crystal; case; functional; remark; shift of the vacuum level by the adsorbate (relative to the adsorbate-free surface) [eV]
Si(111), with one CH3 on each top Si atom; reacted CO2 (turned into C2H3O2 (with CH3 from the slab, on Si)), coverage 0.87 per nm²; r²SCAN on r²SCAN+rVV10 geometries; other products may be lower; -0.02